Computed values

## In in place of Si at the interface of Ag(111) on Si(111), 1.95×10¹⁴ per cm²
r²SCAN results
remark: another sort of site lies lower; a lone dopant may differ; an idealized interface; this method failed its lab check
energy relative to the main interface site (in place of Si, in the interior of Si): 0.61 eV
energy relative to the main interface site (in place of Si, in the sixth atomic layer of Si): 0.58 eV
energy relative to the main interface site (in place of Si, in the third atomic layer of Si): 0.41 eV
energy relative to the main interface site (in place of Si, in the second atomic layer of Si): 0.20 eV
energy relative to the main interface site (in place of Si, in the first atomic layer of Si): 0.00 eV
energy relative to the main interface site (in place of Ag, in the first atomic layer of Ag): -1.16 eV

## 4H-SiC/Si$_{0.7}$Al$_{0.3}$O$_{1.59}$N$_{0.18}$ interface
r2SCAN with hybrid band edges results
remark: a learned potential made the glass; this method failed a lab check: barrier for electrons
electron barrier: 2.504 eV

## Nb$_{2}$AlC(0001) on top of Sr(0001)
r2SCAN+rVV10 results
work of separation: 2.00 J/m²
shortest distance across: 3.11 Å
contact potential: 1.97 eV

## SrP(10$\bar{1}$0) covered by Cu$_{3}$TaTe$_{4}$(110)
r2SCAN+rVV10 with HSE06 band edges results
valence offset (film less substrate): -0.92 eV
conduction offset (film less substrate): -0.43 eV

## Pnma GeSe(001) on Pnma GdScO3(100)
r2SCAN+rVV10 with HSE06 band edges results
remark: 4f levels left out
valence offset (film less substrate): 3.10 eV
conduction offset (film less substrate): -1.85 eV

## CoGa$_{3}$(001) on top of CuAl(001)
r2SCAN+rVV10 results
work of separation: 2.67 J/m²
shortest distance across: 2.29 Å
contact potential: 0.27 eV

## P-3m1 MgAl2C2(10-11) on I4/mmm BaO2(110)
r2SCAN+rVV10 with HSE06 band edges results
valence offset (film less substrate): 3.16 eV
conduction offset (film less substrate): 1.83 eV

## rhombohedral Al$_{2}$O$_{3}$(0001) on top of Nb(111)
r2SCAN+rVV10 results
remark: an idealized interface; this method failed its lab check
inverse interface capacitance with relaxed ions: 0.3 m²/F
added equivalent oxide thickness with relaxed ions: 0.1 Å

## Ba$_{2}$Nb$_{5}$O$_{9}$(001) on top of Ni$_{3}$Se$_{2}$(10$\bar{1}$1)
r2SCAN+rVV10 results
work of separation: 1.22 J/m²
shortest distance across: 3.35 Å
contact potential: -2.63 eV

## Sr-ended SrHfO$_{3}$(010) covered by Re(0001)
r2SCAN+rVV10 results
spacing: 2.52 Å

## XeF$_{3}$(10$\bar{1}$) on top of hexagonal BN(0001)
r2SCAN+rVV10 results
work of separation: 0.16 J/m²
shortest distance across: 2.67 Å
interface dipole: 0.03 eV

## TaN(110) contact to 1L-WS$_{2}$
r2SCAN+rVV10 with HSE06 band edges results
remark: this method failed a lab check: a barrier's change between two contacts, against spectra
electron barrier: 0.497 eV
hole barrier: 1.569 eV

## largely disordered AuTi on amorphous HfSiO4 with 7 O/nm² between them
r2SCAN with HSE06 band edges results
remark: a learned potential made the glass; doubtful
hole barrier: 4.167 eV

## the interface of Si0.5Ge0.5 on Si(111)
HSE06 results
remark: the alloy is an ordered stand-in
valence band offset (Si0.5Ge0.5 less Si): 0.45 eV
conduction band offset (Si0.5Ge0.5 less Si): 0.04 eV

## ZrN(100) on top of GeSb$_{2}$Te$_{4}$(0001)
r2SCAN+rVV10 results
remark: this method failed a lab check: work of separation
work of separation: 0.92 J/m²

## In2Se3-oct/PbI$_{2}$ vdW heterojunction
r2SCAN+rVV10 results
binding energy: 10.07 meV/Å²
spacing: 3.593 Å
interface dipole: 0.104 eV

## Yb on GaN(0001)
r2SCAN with HSE06 band edges results
remark: this method failed its lab check
electron barrier: 0.74 eV
hole barrier: 2.41 eV

## ScPt$_{3}$(111) on top of MnF$_{2}$(101)
r2SCAN+rVV10 results
shortest distance across: 2.01 Å
interface dipole: -0.18 eV

## GaN/Dy$_{0.7}$Ga$_{0.3}$O$_{1.5}$ interface
r²SCAN results
remark: a learned potential made the glass
insulator density: 7.317 g/cm³
insulator's optical permittivity: 3.644

## trigonal La$_{2}$O$_{3}$(0001) covered by Sr$_{3}$P$_{2}$O$_{8}$(0001)
r2SCAN+rVV10 with HSE06 band edges results
valence offset (film less substrate): -0.86 eV
conduction offset (film less substrate): 1.40 eV

## polar orthorhombic hafnia-structured HfO$_{2}$(110) covered by CoAl(110)
r2SCAN+rVV10 results
remark: this method failed a lab check: a work of adhesion's change between two substrates
work of separation: 1.95 J/m²
work of adhesion (at most twice the metal's surface energy): 1.95 J/m²
contact angle: 106 degrees

## Re$_{3}$Ru/ZrO$_{2}$
r²SCAN results
remark: a learned potential made the glass
work function of the parted electrode: 4.466 eV
unrelaxed work of separation: 2.607 J/m²

## crystalline CuRu on amorphous HfSiO4 with 7 O/nm² between them
r2SCAN with HSE06 band edges results
remark: a learned potential made the glass; doubtful
hole barrier: 2.784 eV

## diamond-structured C(001) covered by Ni(111)
r2SCAN+rVV10 with HSE06 band edges results
electron barrier: 4.32 eV
experimental value: Ni on C (diamond): Schottky barrier for electrons = 4.3 eV (film, (111) face, P-doped, oxygen-terminated surface, approximate, same for other metals)

## NiB on c-BN(001)
r²SCAN results
interface energy: 3.77 J/m²

## Th$_{2}$N$_{2}$Te(101) covered by SrF$_{2}$(111)
r2SCAN+rVV10 with HSE06 band edges results
valence offset (film less substrate): -6.50 eV
conduction offset (film less substrate): 0.53 eV

## Cu(110) on BP(110)
r2SCAN+rVV10 with HSE06 band edges results
remark: this method failed a lab check: a barrier's change between two metals on one substrate
electron barrier: 1.17 eV
hole barrier: 0.78 eV

## Ti$_{2}$AlC(0001) on top of Cu$_{2}$ZnSiTe$_{4}$(103)
r2SCAN+rVV10 results
remark: this method failed a lab check: work of separation
work of separation: 2.88 J/m²

## InP(100) covered by CdSnAs$_{2}$(100), coincidence cell 2
HSE06 results
remark: not checked against measurements
valence offset (film less substrate): 0.48 eV
conduction offset (film less substrate): -0.72 eV

## Pt_Ti at the Ti$_{5}$Si$_{3}$(0001)/Si(111) interface, 1.95·10¹⁴ at./cm²
HSE06 results
remark: another sort of site lies lower; a lone dopant may differ; an idealized interface; the same calculation in r2SCAN failed its lab check
electron barrier: 0.62 eV
hole barrier: 0.54 eV

## R-3m Bi2Te2Se(0001) on P63/mmc BN(0001)
r2SCAN+rVV10 with HSE06 band edges results
valence offset (film less substrate): 1.37 eV

## AuSn(10$\bar{1}$1) on RbCaF$_{3}$(100)
r2SCAN+rVV10 with HSE06 band edges results
remark: this method failed a lab check: a barrier's change between two metals on one substrate
electron barrier: 3.91 eV
hole barrier: 4.81 eV